DFT results

Q: What does PBEsol give for HfSiCSn [P3m1]?
A: The heat of formation is 0.50 eV atom⁻¹.

Q: What does HSE06 give for Cs3Cd2Cl7 [I4/mmm]?
A: The heat of formation is -1.72 eV atom⁻¹.

Task: estimate the LDA result for Sn2AsI [R-3m] (remark: doubtful: it includes the strain energy of another functional's geometry).
Answer: heat of formation -0.30 eV atom⁻¹

Q: What does SevenNet-l3i5 (machine-learned potential) give for Cd4SSe2Te [R3m]?
A: The heat of formation is -0.42 eV atom⁻¹.

Q: What does SevenNet-0 (machine-learned potential) give for LaAuAs [P3m1] (remark: doubtful)?
A: The heat of formation is -1.11 eV atom⁻¹.

Q: What does HSE06 give for Hf₂VMo₂ [R3̄m]?
A: The heat of formation is 0.13 eV atom⁻¹.

Q: What does PET-OMat-S+D3(BJ) (machine-learned potential) give for AuPSe₄ [P1̄]?
A: The heat of formation is 0.02 eV atom⁻¹.

Task: estimate the r2SCAN result for Bi₈Pd₃Rh [C2/m].
Answer: heat of formation -0.15 eV atom⁻¹

Task: estimate the r2SCAN result for Al₃PAs₂ [Imm2].
Answer: heat of formation -0.67 eV atom⁻¹

Q: What does LDA give for CaSc₂O₄ [Fd3̄m] (remark: doubtful: it includes the strain energy of another functional's geometry)?
A: The heat of formation is -3.76 eV atom⁻¹.

Q: What does PBEsol give for TaPd [P4/nmm]?
A: The heat of formation is -0.38 eV atom⁻¹.

Q: What does r2SCAN give for Sr₄SbPBr₂ [I4̄m2]?
A: The heat of formation is -1.81 eV atom⁻¹.

Q: What does r2SCAN give for LaPtP [P-6m2]?
A: The heat of formation is -1.55 eV atom⁻¹.

Q: What does r2SCAN give for Ca₂Al₂O₅ [Fmmm]?
A: The heat of formation is -3.28 eV atom⁻¹.
Experimentally, Ca2Al2O5 (phase not stated) has a formation enthalpy of -704 kcal/mol (298 K).

Q: What does r2SCAN give for LiTlHfF₆ [P312]?
A: The heat of formation is -3.41 eV atom⁻¹.

Q: What does LAK give for Mg4BiSbN6 [Cm] (remark: doubtful: it includes the strain energy of another functional's geometry)?
A: The heat of formation is -0.38 eV atom⁻¹.